Calculated properties

Task: estimate the SevenNet-0+D3(BJ) (machine-learned potential) result for a Sn substitutional on As (site 2 of 4) in Ga6AlAs4Sb3 (P1) (1 of 8 replaced).
Answer: substitution energy 0.8 eV

Q: What does HSE give for the VSn (10-11) surface (P6/mmm) (film thickness 7.6 Å)?
A: The calculated energy gap is 0.0 eV.

Q: What does GGA-PBEsol give for the Sc5IrIn4 (110) surface (P4/mmm) (film thickness 4.5 Å)?
A: The work function φ is 3.8 eV.

Task: estimate the r²SCAN result for the Sr2Pt2Sn (010) surface (C2/c) (film thickness 8.9 Å).
Answer: near-Fermi-level density of states (DOS, window half-width ≈ 0.2 eV) 0.477 states/eV per atom